Calculated properties

* TlBiSTe (space group #160), on the lattice of KBiSTe: vdW-DF3-opt2 theoretical smallest direct gap 0.601 eV
* GaAlB2N4 (space group Amm2), -1.5% biaxial strain in the (001) plane: PBEsol volume 8.0 Å³/atom